We ran r2SCAN meta-GGA on Y2Sc4O9 (P-3c1) and found that its atomic volume is 13 Å^3/atom.
We ran r2SCAN+rVV10 on pyrite-type MgSe₂ (remark: no self-trapped carrier was found) and found that its self-trapped hole (STH) binding energy is 0.00 eV.
When Cr4Re (I4/m) is calculated with r2SCAN meta-GGA, the site magnetic moment (max.) is 2.00 μB, the magnetization is 0.00 T, the magnitude of the spin polarization at the Fermi level is 0.00 % and the energy of the lowest non-ferromagnetic order relative to the ferromagnetic state is -159 meV per magnetic atom.
We ran r2SCAN+U on Li₄CrTiO₆ (C2) and found that its bulk modulus B_0 is 116 GPa.
When Y₅Si₂As₂ (Cmce) is calculated with r2SCAN meta-GGA, the theoretical bandgap energy is 0.0 eV.
When HoCoGa3Ge (I4mm) is calculated with DFT (PBEsol), the ρ is 8.37 g/cm3, the E_hull (compound itself excluded from the hull) is 17 meV atom⁻¹ and the density of states at the Fermi level is 0.27 per eV per atom.
We ran a photovoltaic cell's simulation (drift-diffusion, with HSE06's gap and AMSET on r2SCAN's bands) on In₂Te₅ (C2/m) (light: sun, lifetime: 1, gap: HSE06, bands: semilocal) and found that its power conversion efficiency (PCE) under sunlight is 8.5 %, its open-circuit voltage (V_OC) in sunlight is 0.46 V, its short-circuit photocurrent normalised to incident solar power is 263 mA/W and its J–V curve fill factor under solar irradiation is 69 %.
When Mg₇PdSc₁₆O₃₂ (100) (P4̄3m) is calculated with r2SCAN meta-GGA, the γ_surf is 1.2 J/m².
We ran r2SCAN meta-GGA on CeMo₂Si₂C (001) (P4/mmm) and found that its H adsorption energy (r2SCAN) is -0.52 eV, its r²SCAN adsorption energy of OH is -1.466 eV and its E_ads(H) − E_ads(OH) (r²SCAN) is 0.95 eV.
We ran r2SCAN+rVV10 on RbCuZrTe₃ (P2₁/m) and found that its ρ is 5.46 g/cm3, its E_hull (compound itself excluded from the hull) is -27 meV atom⁻¹ and its atomization energy per atom is 4.00 eV atom⁻¹.
We ran r2SCAN meta-GGA on AgCuHgGeS₄ (I4̄) and found that its ρ is 5.55 g/cm3, its E_hull (compound itself excluded from the hull) is 6 meV atom⁻¹ and its atomization energy per atom is 3.18 eV atom⁻¹.
We ran r2SCAN meta-GGA on Fe2Rh5Si (Pbam) and found that its shear modulus is 104 GPa and its elastic modulus (E) is 272 GPa.
When CuGa₅Se₈ (P4̄2m) is calculated with r2SCAN+rVV10, the magnetic moment is 0.0 μB/atom.
We ran r2SCAN meta-GGA on BiMgSe₂I (C2/m) and found that its atomic volume is 29 Å^3/atom.
We ran r2SCAN meta-GGA on Pb₁₅BiTe₁₆ (110) (Im3̄m) and found that its γ_surf is 0.3 J/m².
We ran HSE06 hybrid DFT on Cu₆GeWS₈ (P6₃mc) and found that its theoretical fundamental gap including spin–orbit effects is 2.04 eV.
When Ba₇Sn(BO₃)₆ (101̄1) (R3̄) is calculated with r2SCAN meta-GGA, the γ_surf is 0.8 J/m².
We ran r2SCANh on Mg8Cd8O15S (P1) and found that its magnetic moment is 0.0 μB/atom.
We ran the study of doping limits (r2SCAN, against HSE06's band edges) on ilmenite CdTiO3 (R-3) and found that its n-type doping limit (E_CBM − E_F) is 0.88 eV and its p-type Fermi level limit above E_v is 1.70 eV.
We ran HSE06 hybrid DFT on Sr₁₀O(PO₄)₆ (P3) and found that its theoretical smallest valence-to-conduction band separation at the same k-point is 4.29 eV, its ρ is 4.01 g/cm3 and its E_hull (compound itself excluded from the hull) is -5 meV atom⁻¹.
When NbV₂P (Cmcm) is calculated with r2SCAN+rVV10, the bulk modulus B_0 is 219 GPa.
We ran r2SCAN+rVV10 on MnNb₃Se₈ (P6₃/mmc) and found that its ΔH_f is -0.9 eV atom⁻¹.
When half-Heusler LiInSn is calculated with r2SCAN meta-GGA, the ρ is 5.28 g/cm3, the E_hull (compound itself excluded from the hull) is 36 meV atom⁻¹, the atomization energy per atom is 2.68 eV atom⁻¹ and the density of states at the Fermi level is 0.04 per eV per atom.
We ran r2SCAN meta-GGA on Tb₃Ni₆Ge₂ (Im3̄m) and found that its atomic volume is 16 Å^3/atom.